formula; space group; theory; remark; formation energy [eV/atom]
orthorhombic CuGa2Te4; #39; LDA; doubtful: it includes the strain energy of another functional's geometry; -0.18
monoclinic C6H2Cl4; #14; HSE06+D3(BJ); doubtful: it includes the strain energy of another functional's geometry; -0.11